Q: What does HSE06 give for GaIn<sub>2</sub>BNP<sub>3</sub> (space group P1, No. 1) (remark: doubtful: it includes the strain energy of another functional's geometry)?
A: The ΔE<sub>mix</sub> vs. Cm Ga<sub>3</sub>BNP<sub>3</sub> and Cm In<sub>3</sub>BNP<sub>3</sub> is -4.790 meV per atom.